## In-Zn-O in the amorphous phase (In:Zn at. ratio 5:1), In atom (bonded to 4 O; 2.86 Å from the defect) at interstitial H (charge -1; as H on metal; nearest metals Zn at 1.6 Å, In at 1.9 Å, In at 2.9 Å, Zn at 3.1 Å and In at 3.5 Å)
r²SCAN results
remark: such values missed their lab check, which had only other elements; a learned potential made the glass; usually not the lowest form at this charge; the sign means little, as η is near 1
quadrupole coupling C_Q of ¹¹⁵In: -167 MHz
field-gradient asymmetry η: 0.92

## unimolecular decomposition CoH₂⁻ → H⁻ + CoH in vacuum
ωB97M-V//ωB97X-D3(BJ) results
remark: not checked against measurements
dissociation energy at 0 K: 3.05 eV